We ran DD-PBE0 on HSE06 geometries on a complex of a Zn atom occupying an In lattice site and a Zn atom occupying an In lattice site (Zn_In–Zn_In) in bixbyite In2O3 (charge state -1, total spin 1/2, In sites with CN = 6 (avg. In–O 2.18 Å) and CN = 6 (avg. 2.19 Å), point group ≈ C1) (remark: this charge is never the stable one) and found that its total spin population on the In atoms is -0.02 electrons, its total spin population on the O atoms is 1.01 electrons and its total spin population on the Zn atoms is 0.01 electrons.
We ran DD-PBE0 on HSE06 geometries on a Si atom occupying a P lattice site (Si_P) in zinc-blende InP (F-43m) (net charge 0, electron spin 1/2, roughly Cs local symmetry) (remark: sensitive to the k-mesh) and found that its total spin population on the In atoms is 0.13 electrons, its total spin population on the P atoms is 0.65 electrons and its total spin population on the Si atoms is 0.22 electrons.